Within GGA-PBE, potassium lanthanum hafnium oxide (KLaHf2O6) (space group No. 12) is found to have a mass density of 5.466 g/cm^3, a nearest-neighbor distance averaged over all atoms of 2.109 Å, a length of lattice vector a of 11.89 Å, a unit-cell parameter b of 5.754 Å, a c-axis length of 6.066 Å and a β (conventional cell) of 112.5 deg.
intermetallic FePtPdNi (space group No. 47) (-3.6% biaxial strain in the (010) plane) was studied in WC, where its net magnetic moment μ equals 1.15 μB/atom.